Calculated properties

According to r2SCAN, Ba2WPN5 (space group P-1, #2) has an energy of formation of -1.06 eV/atom.